Computed values

At the HSE06 level, neutral H in an interstitial position in NbPt2Ru (No. 123) (periodic cell with 32 atoms) shows a density of electronic states g(E) within roughly 0.4 eV on either side of the Fermi level of 0.449 states/eV per atom. At the r2SCAN+D3(BJ) level, Hf2Se6Ti (No. 162) shows an E_f of -1.46 eV/atom. According to LDA, the (100) surface of V5Sn (Cmmm) (4.3 Å film) has an electron work function of 5.04 eV. According to r²SCAN, CuIn2Pt9 (No. 123) has a density of electronic states g(E) within roughly 0.4 eV on either side of the Fermi level of 0.788 states/eV per atom. At the HSE06 level, Be2SSe4Zn3 (No. 44) shows a volume per atom of 19.9 A^3/atom. According to optB88-vdW, a neutral Cu antisite on the Sn site in Ag2CuSn (No. 123) (periodic cell with 32 atoms) has a density of electronic states g(E) within roughly 0.4 eV on either side of the Fermi level of 0.287 states/eV per atom. At the r2SCAN+rVV10 level, the (100) surface of KLiS (P4/nmm) (4.3 Å film) shows an ionization potential (IP) of 3.23 eV. At the HSE06 level, Ni3Pt2Sn4(11-20) (No. 156) (8.3 Å thick) shows a density of electronic states g(E) within roughly 0.2 eV on either side of the Fermi level of 0.430 states/eV per atom. At the PBEsol level, Al3Ga2Sb5(1 0 0) (No. 119) (4.3 Å thick) shows an ionization potential (IP) of 5.06 eV. According to HISS+SOC, cadmium telluride(0 1 0) (No. 61) (13.8 Å thick) has a theoretical energy gap of 2.19 eV. When bulk CdTe (sphalerite, F-43m) is measured, the band gap is 1.5 eV (at Γ). At the PBEsol level, a neutral Ge-on-Si antisite in Sn3Ge7Si2 (C2) (36-atom cell, from the pure elements) shows a formation energy of -0.11 eV. According to HSE06, Hf4MgZn5(1 1 0) (No. 123) (4.6 Å thick) has an electron work function of 4.00 eV. At the r²SCAN level, Ca2MgSe3 (No. 71) (remark: doubtful) shows a CBM effective mass of 0.42 mₑ. At the r2SCAN+D3(BJ) level, In2Pd4Ti3 (No. 164) shows a density of electronic states g(E) within roughly 0.2 eV on either side of the Fermi level of 0.766 states/eV per atom, a spin polarisation near the Fermi level of 15.56 % and a maximum atom-resolved spin moment of 0.857 Bohr magnetons. According to r²SCAN, BaLaSi2Zn2(11-20) (No. 164) (6.4 Å thick) has an electron work function of 3.36 eV. According to r2SCAN+D3(BJ)-ATM, Sc substituting for Hf in HfGeO4 (P4/nbm) (1 in 8) has a total spin moment per cell of 1 Bohr magnetons and a maximum atom-resolved spin moment of 0.040 Bohr magnetons.